Calculated properties

LC-ωPBE-D3(BJ)/SMD//B3LYP-D4 run on the aqueous cleavage of the Si-H bond of Si-H at a corner of a ten-atom cage cut from silicon and capped with H, as on a (111) face (a cluster model of silicon) by HF2⁻ with NH4⁺, 3 further explicit waters, etchant at 1 mol/L, its parts already together, an alternative to the lowest path found, associative path (remark: this method missed its lab check) finished: maximum Gibbs energy rise from the reactants or any minimum to a later transition state at 25 °C = 136.0 kJ mol⁻¹
DLPNO-CCSD(T)/CBS//B3LYP-D4 plus ωB97M-V/SMD solvation run on Si–H bond-breaking reaction of SiH(GeH₃)(OH)–H, a cluster model for SiGe, with OH⁻(aq), 3 additional explicit H₂O, etchant at 1 mol L⁻¹, alternative pathway (associative) rather than the lowest found (remark: this method missed its lab check) finished: maximum Gibbs energy rise from the reactants or any minimum to a later transition state at 25 °C = 72.3 kJ mol⁻¹
ωB97M-V/SMD//B3LYP-D4 run on aqueous cleavage of the Si-H bond of SiH(NH2)2-H (a cluster model of hydrogen-rich nitride or polysilazane) by F⁻, 3 additional explicit H₂O, etchant at 1 mol L⁻¹, alternative pathway (associative) rather than the lowest found (remark: this method missed its lab check) finished: maximum Gibbs energy rise from the reactants or any minimum to a later transition state at 25 °C = 98.7 kJ mol⁻¹
r²SCAN-D4/SMD//B3LYP-D4 run on H₃O⁺-assisted hydrolysis of the Zr–N bond of ZrF₃-NH₂ (a model cluster for the oxidized zirconium nitride surface) in water, microsolvated by 3 additional H2O, c(etchant) = 1 mol/L, bond hydrolysis (remark: this method missed its lab check; the metal has fewer neighbors than in many solids, so may react far more easily than its film; the metal may hold too few waters; ωB97M-V's barriers on metals are below measured ones) finished: maximum Gibbs energy rise from the reactants or any minimum to a later transition state at 25 °C = 46.0 kJ mol⁻¹, log10(k_Eyring/s⁻¹) per bond at 25 °C with 1 mol/L etchant = 4.7
ωB97M-V/C-PCM//B3LYP-D4 run on Y–O bond-breaking reaction between OH⁻ and Y(OH)₂(H₂O)-OSi(OH)₃ (yttrium silicate in the cluster approximation) under aqueous conditions, microsolvated by 3 additional H2O, c(etchant) = 1 mol/L, bond hydrolysis (remark: this method missed its lab check; the metal has fewer neighbors than in many solids, so may react far more easily than its film; the metal may hold too few waters; ωB97M-V's barriers on metals are below measured ones; forms with a further bridge, which can be much lower, were left out) finished: maximum Gibbs energy rise from the reactants or any minimum to a later transition state at 25 °C = 43.6 kJ mol⁻¹, log10(k_Eyring/s⁻¹) per bond at 25 °C with 1 mol/L etchant = 5.2
PBE0-D3(BJ)/SMD//B3LYP-D4 run on aqueous-phase scission of the Si–Si bond in SiF₃-SiF₃ (a molecular model of silicon) by HF, 3 extra explicit H2O, [etchant] = 1 M, associative pathway (remark: this method missed its lab check; rough, as its top isn't a saddle) finished: maximum Gibbs energy rise from the reactants or any minimum to a later transition state at 25 °C = 74.0 kJ mol⁻¹, log10(k_Eyring/s⁻¹) per bond at 25 °C with 1 mol/L etchant = -0.2
ωB97M-V/SMD//B3LYP-D4 run on the aqueous cleavage of the Si-Si bond of Si(OH)-Si at a corner of a ten-atom cage cut from silicon and capped with H, as on a (111) face (a cluster model of silicon) by water (helped by H3PO4), 3 further explicit waters, etchant at 1 mol/L, an alternative to the lowest path found, associative path (remark: this method missed its lab check; the vibrations don't confirm a saddle) finished: maximum Gibbs energy rise from the reactants or any minimum to a later transition state at 25 °C = 112.2 kJ mol⁻¹
LC-ωPBE-D3(BJ)/SMD//B3LYP-D4 run on Si-O bond cleavage of cluster Si(CH₂OH)(OH)₂-OSiH₃ (modelling a low-k film or a silane monolayer) by aqueous H₃PO₄, 3 additional explicit H₂O, etchant at 1 mol L⁻¹, alternative pathway (associative) rather than the lowest found (remark: this method missed its lab check) finished: maximum Gibbs energy rise from the reactants or any minimum to a later transition state at 25 °C = 71.7 kJ mol⁻¹
LC-ωPBE-D3(BJ)/SMD//B3LYP-D4 run on Zr-O bond-breaking step in the wet etch of Zr(OH)₃-OSi(OH)₃ (cluster model of Zr silicate) by aqueous HF with H₃O⁺, with 3 extra waters treated explicitly, 1 mol L⁻¹ preassembled etchant, metal first coordinates the incoming group (remark: this method missed its lab check; the metal has fewer neighbors than in many solids, so may react far more easily than its film; the metal may hold too few waters; ωB97M-V's barriers on metals are below measured ones; forms with a further bridge, which can be much lower, were left out) finished: maximum Gibbs energy rise from the reactants or any minimum to a later transition state at 25 °C = 58.6 kJ mol⁻¹, log₁₀(k_TST/s⁻¹) per bond (25 °C, [preassociated etchant] = 1 M) = 2.5
ωB97M-V/C-PCM//B3LYP-D4 run on low-k OSG Si-O scission by HF with H₃PO₄ (aqueous, cluster model Si(CH₃)(OH)₂-OSi(OH)₃), explicit solvation by 3 extra waters, 1 molar etchant in preassociated form, associative channel (remark: this method missed its lab check) finished: maximum Gibbs energy rise from the reactants or any minimum to a later transition state at 25 °C = 72.6 kJ mol⁻¹, log₁₀(k_TST/s⁻¹) per bond (25 °C, [preassociated etchant] = 1 M) = 0.1
PBE0-D3(BJ)/SMD//B3LYP-D4 run on Si–O scission in SiO₂ by F⁻(aq) with NH₄⁺(aq) (cluster model: Si(OSiH₃)₃-OH), explicit solvation by 3 extra waters, 1 molar etchant in preassociated form, associative channel (remark: this method missed its lab check) finished: maximum Gibbs energy rise from the reactants or any minimum to a later transition state at 25 °C = 65.3 kJ mol⁻¹, log₁₀(k_TST/s⁻¹) per bond (25 °C, [preassociated etchant] = 1 M) = 1.3
ωB97M-V/C-PCM//B3LYP-D4 run on the aqueous cleavage of the Si-N bond of SiF3-NHCH3 (a cluster model of SiCN) by OH⁻, 3 further explicit waters, etchant at 1 mol/L, a second alternative to the lowest path found, associative path (remark: this method missed its lab check; ωB97M-V's Si-N barriers are far below those from measured etch rates) finished: maximum Gibbs energy rise from the reactants or any minimum to a later transition state at 25 °C = 42.3 kJ mol⁻¹
LC-ωPBE-D3(BJ)/SMD//B3LYP-D4 run on the aqueous cleavage of the Hf-O bond of Hf(OSiH3)2(OH)-OSiH3 (a cluster model of a silicate of Hf) by HF, 3 further explicit waters, etchant at 1 mol/L, a path on which the metal first binds the new group (remark: this method missed its lab check; the metal has fewer neighbors than in many solids, so may react far more easily than its film; the metal may hold too few waters; ωB97M-V's barriers on metals are below measured ones; forms with a further bridge, which can be much lower, were left out) finished: maximum Gibbs energy rise from the reactants or any minimum to a later transition state at 25 °C = 62.0 kJ mol⁻¹, log10(k_Eyring/s⁻¹) per bond at 25 °C with 1 mol/L etchant = 1.9
r²SCAN-D4/SMD//B3LYP-D4 run on reaction of the HF₂⁻ anion with In(OH)₂(H₂O)–NHIn(OH)₂(H₂O) (model compound for InN) that cleaves the In–N linkage in water, 3 additional explicit waters, etchant concentration 1 mol L⁻¹, via initial coordination of the entering ligand to the metal, not the lowest route located (remark: this method missed its lab check; the metal has fewer neighbors than in many solids, so may react far more easily than its film; the metal may hold too few waters; ωB97M-V's barriers on metals are below measured ones; forms with a further bridge, which can be much lower, were left out) finished: maximum Gibbs energy rise from the reactants or any minimum to a later transition state at 25 °C = 59.3 kJ mol⁻¹
LC-ωPBE-D3(BJ)/SMD//B3LYP-D4 run on the aqueous oxidation of the Si-Si bond of Si(NH2)3-SiH3 (a cluster model of silicon-rich nitride) by HO2⁻, 3 further explicit waters, etchant at 1 mol/L, multistep oxidation (remark: this method missed its lab check) finished: maximum Gibbs energy rise from the reactants or any minimum to a later transition state at 25 °C = 50.2 kJ mol⁻¹, log10(k_Eyring/s⁻¹) per bond at 25 °C with 1 mol/L etchant = 4.0
ωB97M-V/SMD//B3LYP-D4 run on GeH₂(OH)–SiH₃ + H₃O⁺(aq) (Ge–Si acid hydrolysis, SiGe cluster model), direct mechanism with no adduct intermediate, 3 additional explicit waters, etchant concentration 1 mol/L (remark: this method missed its lab check; probably too high, as the hydronium must stay beside the bond; ωB97M-V's barriers for Ge and SiGe are far above those from measured etch rates) finished: maximum Gibbs energy rise from the reactants or any minimum to a later transition state at 25 °C = 200.6 kJ mol⁻¹, log10(k_Eyring/s⁻¹) per bond at 25 °C with 1 mol/L etchant = -22.4, log_10 of the second-order transition-state theory rate constant per bond in M⁻¹ s⁻¹ (25 °C, dilute limit) = -22.4
ωB97M-V/C-PCM//B3LYP-D4 run on Si–O bond cleavage in Si(OH)₃-OSi(OH)₂F (a cluster model of SiO₂) by HF in aqueous solution, 3 extra explicit H2O, [etchant] = 1 M, associative pathway (remark: this method missed its lab check) finished: maximum Gibbs energy rise from the reactants or any minimum to a later transition state at 25 °C = 56.7 kJ mol⁻¹, log10(k_Eyring/s⁻¹) per bond at 25 °C with 1 mol/L etchant = 2.9
LC-ωPBE-D3(BJ)/SMD//B3LYP-D4 run on neutral hydrolysis in water of the Si–C linkage in SiF₃–C₆H₅ (cluster model of a low-k film as made or after plasma exposure), microsolvated by 3 additional waters, in pure water, associative channel (remark: this method missed its lab check) finished: maximum Gibbs energy rise from the reactants or any minimum to a later transition state at 25 °C = 119.9 kJ mol⁻¹, lg(k/s⁻¹) per bond from Eyring theory in pure H2O at 25 °C = -8.2
ωB97M-V/SMD//B3LYP-D4 run on the aqueous cleavage of the Si-Si bond of SiH(SiH3)F-SiH3 (a cluster model of silicon) by water (helped by NH3), 3 further explicit waters, etchant at 1 mol/L, associative path (remark: this method missed its lab check) finished: maximum Gibbs energy rise from the reactants or any minimum to a later transition state at 25 °C = 47.6 kJ mol⁻¹, log10(k_Eyring/s⁻¹) per bond at 25 °C with 1 mol/L etchant = 4.5, log_10 of the second-order transition-state theory rate constant per bond in M⁻¹ s⁻¹ (25 °C, dilute limit) = 4.5
ωB97M-V/C-PCM//B3LYP-D4 run on aqueous oxidation of the Si-H bond of Si-H at a corner of a ten-atom cage cut from silicon and capped with H, as on a (111) face (a cluster model of silicon) by peracetic acid with HF, concerted oxidation pathway, 3 extra explicit waters, 1 mol L⁻¹ pre-associated etchant (remark: this method missed its lab check) finished: maximum Gibbs energy rise from the reactants or any minimum to a later transition state at 25 °C = 142.6 kJ mol⁻¹, log₁₀(k_TST/s⁻¹) per bond (25 °C, [preassociated etchant] = 1 M) = -12.2
ωB97M-V/SMD//B3LYP-D4 run on the aqueous oxidation of the Ge-Sn bond of GeF3-SnH3 (a cluster model of GeSn) by HO2⁻, 3 further explicit waters, etchant at 1 mol/L, a second alternative to the lowest path found, multistep oxidation (remark: this method missed its lab check; rough, as a constrained structure stands in for a saddle; probably too high, as this functional overestimates saddles with a long O-O bond) finished: maximum Gibbs energy rise from the reactants or any minimum to a later transition state at 25 °C = 107.5 kJ mol⁻¹
ωB97M-V/C-PCM//B3LYP-D4 run on reaction of the OH⁻ anion with ZrF₃–OZr(OH)₃ (model compound for ZrO₂) that cleaves the Zr–O linkage in water, microsolvated by 3 additional H2O, c(etchant) = 1 mol/L, bond hydrolysis (remark: this method missed its lab check; the metal has fewer neighbors than in many solids, so may react far more easily than its film; the metal may hold too few waters; ωB97M-V's barriers on metals are below measured ones; forms with a further bridge, which can be much lower, were left out) finished: maximum Gibbs energy rise from the reactants or any minimum to a later transition state at 25 °C = 78.7 kJ mol⁻¹, log10(k_Eyring/s⁻¹) per bond at 25 °C with 1 mol/L etchant = -1.0
r²SCAN-D4/SMD//B3LYP-D4 run on aqueous cleavage of the Si-H bond of SiH(CH3)2-H (a cluster model of hydrogen-rich SiC or SiCO) by F⁻, 3 extra explicit H2O, [etchant] = 1 M, associative pathway (remark: this method missed its lab check) finished: maximum Gibbs energy rise from the reactants or any minimum to a later transition state at 25 °C = 86.6 kJ mol⁻¹, log10(k_Eyring/s⁻¹) per bond at 25 °C with 1 mol/L etchant = -2.4
DLPNO-CCSD(T)/CBS//B3LYP-D4 plus ωB97M-V/SMD solvation run on the aqueous cleavage of the Si-O bond of Si(OH)F2-OH by F⁻, 3 further explicit waters, etchant at 1 mol/L, an alternative to the lowest path found, associative path (remark: this method missed its lab check) finished: maximum Gibbs energy rise from the reactants or any minimum to a later transition state at 25 °C = 103.0 kJ mol⁻¹
PBE0-D3(BJ)/SMD//B3LYP-D4 run on the aqueous cleavage of the Ge-O bond of Ge(OH)3-OSiH3 (a cluster model of SiGe's oxide) by HF, no further explicit waters, etchant at 1 mol/L, an alternative to the lowest path found, associative path (remark: this method missed its lab check) finished: maximum Gibbs energy rise from the reactants or any minimum to a later transition state at 25 °C = 75.5 kJ mol⁻¹
LC-ωPBE-D3(BJ)/SMD//B3LYP-D4 run on Si-N cleavage reaction in silicon nitride wet etching by aqueous HF₂⁻ (model cluster Si(NHSiH₃)(OH)₂-NHSiH₃), etchant conc. 1 M, 3 added explicit waters, 2nd alternate to the lowest path located, associative type (remark: this method missed its lab check; ωB97M-V's Si-N barriers are far below those from measured etch rates) finished: maximum Gibbs energy rise from the reactants or any minimum to a later transition state at 25 °C = 59.7 kJ mol⁻¹
LC-ωPBE-D3(BJ)/SMD//B3LYP-D4 run on aqueous Ga-N scission with the HF/H₃O⁺ pair as the etchant (Ga(OH)₂(H₂O)-NHGa(OH)₂(H₂O) cluster for GaN), with 3 extra waters treated explicitly, 1 mol L⁻¹ preassembled etchant, metal first coordinates the incoming group (remark: this method missed its lab check; rough, as its top isn't a saddle; the metal has fewer neighbors than in many solids, so may react far more easily than its film; the metal may hold too few waters; ωB97M-V's barriers on metals are below measured ones; forms with a further bridge, which can be much lower, were left out) finished: maximum Gibbs energy rise from the reactants or any minimum to a later transition state at 25 °C = 68.0 kJ mol⁻¹, log₁₀(k_TST/s⁻¹) per bond (25 °C, [preassociated etchant] = 1 M) = 0.9
LC-ωPBE-D3(BJ)/SMD//B3LYP-D4 run on wet-etch reaction in which aqueous HF₂⁻ breaks the Ge-Ge bond of germanium modeled as a Ge(OH)₂F-GeH₃ cluster, 3 additional explicit H₂O, etchant at 1 mol L⁻¹, alternative pathway (associative) rather than the lowest found (remark: this method missed its lab check; the vibrations don't confirm a saddle; ωB97M-V's barriers for Ge and SiGe are far above those from measured etch rates) finished: maximum Gibbs energy rise from the reactants or any minimum to a later transition state at 25 °C = 165.2 kJ mol⁻¹
ωB97M-V/C-PCM//B3LYP-D4 run on aqueous cleavage of the Si-H bond of Si(OSiH3)2(SiH3)-H (a cluster model of silicon's native oxide) by F⁻ with NH4⁺, explicit solvation by 3 extra waters, 1 molar etchant in preassociated form, associative channel (remark: this method missed its lab check) finished: maximum Gibbs energy rise from the reactants or any minimum to a later transition state at 25 °C = 65.6 kJ mol⁻¹, log₁₀(k_TST/s⁻¹) per bond (25 °C, [preassociated etchant] = 1 M) = 1.3
PBE0-D3(BJ)/SMD//B3LYP-D4 run on aqueous cleavage of the Si-C bond of Si(OH)2-CH2 in the ring Si(OH)2CH2(SiH2CH2) (a cluster model of SiC or SiCO) by HF, 3 extra explicit water molecules, etchant 1 M, non-lowest alternative pathway, dissociative route (remark: this method missed its lab check; rough, as a constrained structure stands in for a saddle) finished: maximum Gibbs energy rise from the reactants or any minimum to a later transition state at 25 °C = 109.5 kJ mol⁻¹
LC-ωPBE-D3(BJ)/SMD//B3LYP-D4 run on the aqueous oxidation of the Si-Ge bond of Si(OH)F2-GeH3 (a cluster model of SiGe) by H2O2, 3 further explicit waters, etchant at 1 mol/L, multistep oxidation (remark: this method missed its lab check; ωB97M-V's barriers for Ge and SiGe are far above those from measured etch rates) finished: maximum Gibbs energy rise from the reactants or any minimum to a later transition state at 25 °C = 85.4 kJ mol⁻¹, log10(k_Eyring/s⁻¹) per bond at 25 °C with 1 mol/L etchant = -2.2
PBE0-D3(BJ)/SMD//B3LYP-D4 run on aqueous Ge–N bond cleavage by H₂O₂ (O–O bond intact) in the GeF₃-NH₂ cluster model of an oxidized germanium nitride surface, 3 additional explicit H₂O, etchant at 1 mol L⁻¹, alternative pathway (associative) rather than the lowest found (remark: this method missed its lab check; rough, as a constrained structure stands in for a saddle; a structure keeps a stray imaginary mode) finished: maximum Gibbs energy rise from the reactants or any minimum to a later transition state at 25 °C = 80.6 kJ mol⁻¹